Crystal, Space group, Case, Method, Remark, Result
Co6BGe2, P-62m, "neutral antisite B on the Ge sublattice, 27-atom cell, chemical potentials of the pure elements", DFT-r2SCAN, -, formation energy 0.05 eV
SrSnS2, Cm, -, DFT-HSE06, -, lattice constant a 5.998 Å; lattice constant b 5.948 Å; lattice constant c 6.007 Å; density 4.192 g/cm³; mean distance to the nearest neighbour 2.719 Å; mean distance from S to its 6 nearest neighbours 3.003 Å
InGa2Te4, I-42m, -, rev-vdW-DF2, doubtful: it includes the strain energy of another functional's geometry, formation energy -0.21 eV/atom
Cs2PdH2, Pnnm, "(001) surface, 13.6 Å film", DFT-PBEsol, -, electron affinity 1.29 eV
LaFe2Si, R3m, "(11-20) slab, slab thickness = 3.9 Å", HSE12s, -, calculated band gap 0.00 eV
CaBiO2I, I4mm, "(100) slab, slab thickness = 6.0 Å", DFT-PBEsol, -, ionization potential 4.10 eV
GaAlAsSb, R3m, "neutral Sb-on-Al antisite (next to 3 As and 1 Sb), 32-atom cell, from the pure elements", DFT-HSE06, doubtful: it includes the strain energy of another functional's geometry, formation energy 2.53 eV
Pt3Se4Te2, Cm, "atomically thin sheet, 1L", rVV10, -, cleavage energy 0.56 J/m2